DFT results

gaseous CoCp(PMe3), name: (cyclopentadienyl)(trimethylphosphine)cobalt; ωB97M-V//ωB97X-D3(BJ) (remark: not checked against measurements; more diffuse functions might bind the anion more; the ion is at best metastable; a dipole-bound anion wouldn't show in this basis); adiabatic electron affinity: -0.24 eV
gaseous TiO, name: titanium monoxide; B2GP-PLYP-D3(BJ)//ωB97X-D3(BJ) (remark: this method's mean absolute error is over its lab check's limit); adiabatic electron affinity: 1.10 eV
gaseous TaCl2(OH), name: dichloro(hydroxo)tantalum; r²SCAN-D4//ωB97X-D3(BJ) (remark: not checked against measurements; a ground state's spin is unsure); adiabatic electron affinity (the anion is rearranged): 0.87 eV
gaseous Nb(O)Et2, name: diethyloxoniobium; ωB97M-V//ωB97X-D3(BJ) (remark: not checked against measurements; a ground state's spin is unsure); adiabatic electron affinity (the anion is rearranged): 0.69 eV
gaseous Cr(CO)2, name: dicarbonylchromium; PBE0-D3(BJ)//ωB97X-D3(BJ) (remark: a ground state's spin is unsure); adiabatic electron affinity: 0.77 eV
gaseous MgCp(NEt2), name: (cyclopentadienyl)(diethylamido)magnesium; ωB97M-V//ωB97X-D3(BJ) (remark: not checked against measurements; the ion is at best metastable); adiabatic electron affinity: -0.23 eV; anion vertical detachment energy: 0.61 eV
gaseous WF(NH2), name: amidofluorotungsten; PBE0-D3(BJ)//ωB97X-D3(BJ) (remark: not checked against measurements; a ground state's spin is unsure; this method's vertical and adiabatic electronic energies are in an impossible order, so at least one is poor); adiabatic electron affinity: 0.88 eV
gaseous Ni(CO)3, name: tricarbonylnickel; PBE0-D3(BJ)//ωB97X-D3(BJ); adiabatic electron affinity: 1.21 eV